Simulation summary

[PET-MAD-S 1.6 (machine-learned potential)] Ag2ZnSiS2Te2 (Pm): volume per atom = 25.0 Å³ per atom
[MACE-MPA-0 (machine-learned potential)] rhombohedral tantalum iridium oxide TaIr3O8 (R-3, No. 148): volume per atom = 10.4 Å³ per atom